Crystal  Case  Functional  Remark  Switching barrier [meV per 10-atom cell]
CuInP2S6-type CuInP2Se6 monolayer  ε_biaxial = +1%, homogeneous +P to −P switching, clamped cell  r2SCAN  not checked against measurements  176.47